hexagonal Hf₂Mn₃Al (space group P6₃/mmc, no. 194)
functional: r²SCAN
highest magnetic moment on any atom: 3.18 Bohr magnetons
magnetisation μ0M: 0.00 T
absolute spin polarisation at the Fermi level: 0.0 %
magnetic energy difference ΔE = E_other − EFM (lowest-energy other order): -61 meV per magnetic atom

tetragonal CsCuF₄ (space group P4/mmm, no. 123)
functional: r²SCAN
calculated Eg (direct): 1.09 eV

KTa2O4F3 (space group I4/mmm)
functional: r2SCAN+rVV10
E_f: -3.22 eV/atom

ScUO4 (space group Ibam)
functional: r²SCAN
average volume per atom: 11.8 Å^3/atom

monoclinic CsTlCd₂Cl₆ (space group P2₁/m, no. 11), spin-unpolarized
functional: r²SCAN
average volume per atom: 29.6 Å^3/atom

orthorhombic Cu₂HgSiSe₄ (space group Pmn2₁, no. 31)
functional: r²SCAN
density ρ: 6.19 g/cm^3
energy relative to competing phases: -3 meV atom⁻¹
crystal binding energy relative to isolated atoms: 3.23 eV/atom
measured: density 6.248 g/cm³ (wurtz-stannite, 300 K, X-ray)

rutile cobalt difluoride
functional: spin-polarised G0W0@HSE06 (with PBE+U's spin-orbit coupling added)
exchange splitting of the conduction band minimum from G0W0 on top of HSE06 including spin-orbit coupling: 0.00 eV
Eg (HSE06+G0W0+SOC): 6.99 eV
offset of the lowest unoccupied d level above the conduction band edge from HSE06-based G₀W₀ including spin-orbit coupling: 0.82 eV

YbYAlO4 (space group I4mm)
functional: r²SCAN
average volume per atom: 11.2 Å^3/atom

monoclinic tungsten(V) chloride (space group C2/c, no. 15)
functional: r2SCAN+U+rVV10
density ρ: 4.03 g/cm^3
energy relative to competing phases: 50 meV atom⁻¹
measured: WCl5 (C2/m): density 3.875 g/cm³ (298 K)

cubic hafnium oxysulfide (space group P2₁3, no. 198)
functional: r²SCAN
net magnetic moment μ: 0.00 μ_B/atom

monoclinic LaTiNbO₆ (space group C2, no. 5)
functional: r²SCAN
density ρ: 5.40 g/cm^3
energy relative to competing phases: 20 meV atom⁻¹
crystal binding energy relative to isolated atoms: 6.94 eV/atom

monoclinic barium diazide (space group P2₁/m, no. 11)
functional: HSE
calculated Eg (direct): 5.09 eV

monoclinic barium carbonate (space group P2₁/m, no. 11)
functional: GGA-PBE
E_f: -2.25 eV/atom
measured: BaCO3 (witherite, Pnma): formation enthalpy -1216.3 kJ/mol (298 K)

hexagonal Hf₆CoSb₂ (space group P6̄2m, no. 189)
functional: r²SCAN
rigidity modulus: 78 GPa
tensile modulus: 196 GPa

monoclinic ordered Cs₀.₅Na₀.₅Sn (space group P2₁/c, no. 14)
functional: r²SCAN
E_f: -0.33 eV/atom

tetragonal Sc₂IrAuSb₂ (space group I4̄2d, no. 122)
functional: GGA-PBE
density ρ: 9.02 g/cm^3
energy relative to competing phases: -91 meV atom⁻¹
crystal binding energy relative to isolated atoms: 4.87 eV/atom

tetragonal EuSeO₄ (space group I4₁/a, no. 88)
functional: r2SCAN+U, with Eu²⁺ and U = 5 eV
r2SCAN+U energy of the lowest unoccupied 4f state: 13.6 eV
uppermost filled 4f level position calculated with r2SCAN + Hubbard U: 2.8 eV

orthorhombic Ac₄C₂Cl₅ (space group Immm, no. 71)
functional: r2SCAN+rVV10
E_f: -1.93 eV/atom

orthorhombic Gd₄Ni₄Si₇ (space group Cmcm, no. 63)
functional: r²SCAN
calculated band-gap energy: 0.00 eV

Pd4AuIn6 (space group P4/mmm)
functional: GGA-PBE
B0: 86 GPa

K3Ni4F12 (space group Im-3m)
functional: r²SCAN
E_f: -2.50 eV/atom

CePtSi2 (space group Cmcm)
functional: r²SCAN
density ρ: 8.52 g/cm^3
energy relative to competing phases: -21 meV atom⁻¹
crystal binding energy relative to isolated atoms: 5.82 eV/atom
total DOS at the Fermi energy: 0.59 per eV per atom

tetragonal NaRe₂O₆ (space group P4/mmm, no. 123)
functional: GGA-PBEsol
density ρ: 7.49 g/cm^3
total DOS at the Fermi energy: 0.23 per eV per atom

triclinic KHgInO₃ (space group P1̄, no. 2)
functional: r²SCAN
E_f: -1.34 eV/atom